First-principles data

SnGeSi4N8 in I-4, no. 82, neutral silicon self-interstitial, 56-atom cell, chemical potentials of the pure elements
functional: revTPSS
remark: doubtful: it includes the strain energy of another functional's geometry
formation energy: 5.32 eV

hafnium tetraiodide in P-1, no. 2, neutral hydrogen in an interstitial position, 30-atom host supercell, Hf-rich regime
functional: PBEsol
remark: doubtful: it includes the strain energy of another functional's geometry
formation energy: 1.55 eV

WMoS3Te in R3m, no. 160, neutral antisite sulfur on the molybdenum sublattice, 24-atom cell, chemical potentials of the pure elements
functional: HSE06
remark: doubtful: it includes the strain energy of another functional's geometry
formation energy: 4.90 eV

Mo12IrNiAl2 in Pmm2, no. 25, neutral nitrogen in an interstitial position, 32-atom cell, chemical potentials of the pure elements
functional: LDA
remark: doubtful: it includes the strain energy of another functional's geometry
formation energy: -0.68 eV

Pb6SnS3Se4 in P1, no. 1, neutral antisite sulfur on the lead sublattice (site 1 of 6), 28-atom cell, chemical potentials of the pure elements
functional: r²SCAN
formation energy: 2.21 eV

NbRh5Si in P4/mmm, no. 123, neutral nitrogen in an interstitial position, 28-atom cell, chemical potentials of the pure elements
functional: WC
remark: doubtful: it includes the strain energy of another functional's geometry
formation energy: -0.15 eV

Hf2S3Se in P21/m, neutral S vacancy (site 2 of 3), 24-atom cell, from the pure elements
functional: r²SCAN+D3(BJ)
formation energy: 4.64 eV

Sc4Pd2CuIn in R-3m, no. 166, neutral antisite indium on the palladium sublattice, 32-atom cell, chemical potentials of the pure elements
functional: PBEsol
formation energy: 0.90 eV

Zr3Co2Cu3 in P31m, no. 157, neutral antisite copper on the zirconium sublattice, 24-atom cell, chemical potentials of the pure elements
functional: rev-vdW-DF2
remark: doubtful: it includes the strain energy of another functional's geometry
formation energy: 1.64 eV

Hg5O4Cl2 in Ibam, neutral O interstitial, 44-atom cell, from the pure elements
functional: SevenNet-0 (machine-learned potential)
formation energy: 1.14 eV

LaNi8P2 in C2/m, no. 12, neutral missing nickel atom (next to 9 Ni and 1 P), 33-atom cell, chemical potentials of the pure elements
functional: r²SCAN+rVV10
formation energy: 1.53 eV

GaAl5N6 in Amm2, neutral N vacancy (site 5 of 6), 48-atom cell, from the pure elements
functional: HSE06
remark: doubtful: it includes the strain energy of another functional's geometry
formation energy: 5.79 eV